First-principles data

1. aqueous oxidation of the Si-H bond of Si-H on the dimer of a nine-atom cage cut from Si(100) and capped with H (a cluster model of silicon) by peracetic acid, etchant conc. 1 M, single-step oxidation, 3 added explicit H₂O: B3LYP-D4/C-PCM (remark: this method missed its lab check) free energy rise between the two structures that determine the ωB97M-V barrier (25 °C) 123.2 kJ mol⁻¹
2. Ge-Si bond breaking by acid hydrolysis (H₃O⁺, aqueous) in the GeH₂(OH)-SiH₃ cluster model of SiGe, with 3 extra water molecules treated explicitly, 1 mol L⁻¹ etchant, direct pathway involving no adduct: B3LYP-D4/C-PCM (remark: this method missed its lab check; probably too high, as the hydronium must stay beside the bond; ωB97M-V's barriers for Ge and SiGe are far above those from measured etch rates) free energy rise between the two structures that determine the ωB97M-V barrier (25 °C) 206.1 kJ mol⁻¹
3. Si-O bond breaking by F⁻ in the water-solvated Si(CH₃)(OH)₂-OSiH₃ cluster model of a low-dielectric-constant organosilicate, associative pathway, 2 additional explicit waters, etchant concentration 1 mol/L: B3LYP-D4/C-PCM (remark: this method missed its lab check) free energy rise between the two structures that determine the ωB97M-V barrier (25 °C) 65.7 kJ mol⁻¹
4. the aqueous oxidation of the Ge-Si bond of GeH(SiH3)2-SiH3 (a cluster model of SiGe) by H2O2 with F⁻, 3 further explicit waters, etchant at 1 mol/L, its parts already together, multistep oxidation: B3LYP-D4/C-PCM (remark: this method missed its lab check; ωB97M-V's barriers for Ge and SiGe are far above those from measured etch rates) free energy rise between the two structures that determine the ωB97M-V barrier (25 °C) 99.7 kJ mol⁻¹
5. reaction of aqueous HF with SiH(SiH₃)₂-H (a cluster model of silicon) that breaks the Si-H bond, associative pathway, 4 additional explicit waters, etchant concentration 1 mol/L: B3LYP-D4/C-PCM (remark: this method missed its lab check) free energy rise between the two structures that determine the ωB97M-V barrier (25 °C) 101.7 kJ mol⁻¹